First-principles data

formula, space group, theory, remark, hole effective mass mh* harmonically averaged over directions [m₀]
F8 Sn1 Sr2, C2/m, MS-B86bl, doubtful, 2.972